At the PBEsol+DMFT level, orthorhombic FeVO4 in F222, No. 22 (in the FeNbO4 lattice) shows a theoretical bandgap of 0.27 eV. Measurements on unstrained FeVO4 (phase I, P-1) find a band gap of 2.1 eV.